Computed values

PdNi3Si4 (Pm, monoclinic) / MACE-MPA-0 (machine-learned potential) / volume: 12.8 Å³/atom